Within TASK, interstitial H near the interface of SiO2 on 4H-SiC(11-20) (1.5 Å into the 4H-SiC from interface 1, bonded to 1 C + 1 Si at charge +1, bonded to 2 Si at charge -1) (remark: one site in one model; the same calculation in HSE06 missed its lab check) is found to have an ε(+1/-1) − E_VBM, 4H-SiC of 1.68 eV.